Simulation summary

[PBEsol+D3(BJ)] fluorite-type SiO2 in Fm-3m (remark: doubtful: it includes the strain energy of another functional's geometry): energy per atom referenced to the P1 structure = 950.1 meV per atom